Calculated properties

At the GAM level, a neutral La vacancy in La3Pd2Ag (R-3c) (24-atom cell) shows a density of states N(E) averaged over approximately E_F ± 0.4 eV of 1.378 states/eV per atom.
At the MACE-MPA-0 (machine-learned potential) level, HfTiSn (P-62m) shows a bulk modulus K of 123 GPa.
At the DFT (r2SCAN) level, the Hg_{Ga} defect in Y2Zn4GaAl3 (P-4m2) (on 1 of 4 sublattice sites) shows an a of 4.131 Å, a c of 10.76 Å, an average distance from the dopant site to its 4 nearest neighbors of 2.634 Å and a relative change in volume per atom of 0.964 %.
According to DFT (r2SCAN), the Hf_{Ti} defect in Ta3TiC4 (I4/mmm) (on 1 of 4 sublattice sites) has an a of 4.458 Å, a c of 8.895 Å, an average distance from the dopant site to its 6 nearest neighbors of 2.257 Å and a relative change in volume per atom of 1.133 %.
At the hybrid DFT (HSE06) level, the (11-20) surface of Hf2GeN (P63/mmc) (6.4 Å film) shows a work function φ of 3.87 eV.
At the DFT (PBEsol) level, a (010) surface slab of manganese orthogermanate (Mn2GeO4) (approximately 14 Å thick, with Zn on the outermost Mn sites) shows an average distance from each atom to its closest neighbor of 1.935 Å, a thickness excluding van der Waals radii of 12.45 Å and a nearest-neighbour distance from a substitution site to the rest of the slab of 1.897 Å.
At the DD-r²SCANH level, the Cu_{Mg} defect in Mg2Cd3S4Te (I-4m2) (25% Cu doping) (remark: doubtful: the k-mesh, or the interpolation on it, may be too coarse) shows a calculated widest band gap in the vicinity of the Fermi level of 1.299 eV and a calculated E_LUMO − E_HOMO of 0.509 eV.
According to DFT (r2SCAN), the La_{Lu} defect in lutetium polonide (LuPo) (Fm-3m) (on 1 of 16 sublattice sites) has a density of states N(E) averaged over approximately E_F ± 0.4 eV of 0.678 states/eV per atom.
According to hybrid DFT (HSE06), the N_{Cr}^{0} defect in NbCrN (P4/nmm) (24-atom simulation cell, with respect to the elemental phases) (remark: doubtful: it includes the strain energy of another functional's geometry) has a defect formation energy of 1.78 eV.
At the HSE12 level, the (100) surface of La4InTe3 (I4/mmm) (thickness t = 9.6 Å) shows a density of states N(E) averaged over approximately E_F ± 0.2 eV of 0.330 states/eV per atom.
According to DFT (PBEsol), Eu substituting for Sr in SrCaN4 (C2) (1 in 4) has a substitution energy E_sub of -0.76 eV.
At the PET-MAD-S 1.6 (machine-learned potential) level, LaY3Po4 (Pm-3m) (remark: doubtful: the cell and its end members may not have kept one structure) shows a formation energy referenced to the Fm-3m phases of LaPo and YPo of 8.646 meV per atom.